Simulation summary

Compound & Space group & Case & Functional & Result & measured \\
\hline
Ag2InGaSe4 & I-4 & - & the study of doping limits (r2SCAN, against HSE06's band edges) & n-type doping limit (E_CBM − E_F) -0.03 eV; p-type doping limit above the VBM -0.03 eV & - \\
SrSn3Se4 & R-3m & - & r2SCAN meta-GGA & electronic part of the relative permittivity at the r²SCAN level 14.98 & - \\
La3Pd7Ge4 & No. 12 & - & r2SCAN meta-GGA & volume per atom 19 Å3/atom & - \\
beta-MnB & - & - & r2SCAN meta-GGA & equilibrium crystal shape (ECS) elongation 1.05; flatness of the Wulff construction 1.05; fraction of the Wulff shape covered by the predominant {hkl} family 30 %; Wulff-shape surface energy Σγ_hkl A_hkl/ΣA_hkl 2.751 J/m2; 5 nm particle formation energy -0.285 eV per atom; ECS sphericity 0.94 & - \\
Ca2MgP2 & No. 36 & - & HSE06 hybrid DFT & calculated minimum direct energy gap 2.39 eV & - \\
ordered Hf0.5Ti2.5C2 & No. 12 & (1 1 0)-oriented surface & r2SCAN meta-GGA & work function φ 3.7 eV & - \\
LaRh5P2 & No. 71 & - & r2SCAN meta-GGA & net spin moment 0.0 Bohr magnetons per atom & - \\
Y2(CN2)NBr & No. 65 & - & r2SCAN+rVV10 & crystal density 4.64 g/cm^3; energy relative to the most stable decomposition products -30 meV atom⁻¹; cohesive energy 6.14 eV per atom & - \\
Zr3BiN & No. 63 & (1 5 0)-oriented surface & r2SCAN meta-GGA & work function φ 3.5 eV & - \\
KZnSb & No. 194 & - & HSE06 hybrid DFT & calculated VBM–CBM gap 1.3 eV & - \\
Bi7Ru16NbO48 & No. 162 & - & HSE06 hybrid DFT & calculated VBM–CBM gap 0.8 eV & - \\
wurtz-stannite Cu2ZnSiS4 & - & - & HSE06 hybrid DFT & calculated minimum direct energy gap 2.68 eV & smallest direct gap = 3.32 eV (wurtz-stannite, 300 K) \\